Within DFT-HSE06, Sc3BiN (space group Pm-3m, No. 221) (in the Sc3InN lattice) is found to have a calculated band gap of 0.00 eV.